WMoSi2 in Imm2, in the unit cell of WTiSi2 by r²SCAN → near-Fermi-level density of states (DOS, window half-width ≈ 0.2 eV) 0.740 states/eV per atom, mean magnitude of the group velocity on the Fermi surface 5.073 10⁵ m/s, isotropically averaged Drude plasma energy 6.414 eV, direction-averaged ρλ 6.858 10⁻¹⁶ Ω m²
LaPtPb3 in I4mm by AM05 → near-Fermi-level density of states (DOS, window half-width ≈ 0.2 eV) 0.364 states/eV per atom